formula & symmetry & functional & remark & top zone-centre optical mode [1/cm] \\
\hline
Ti6PdAg & Pm-3 & GGA-PBEsol & without LO-TO splitting & 288 \\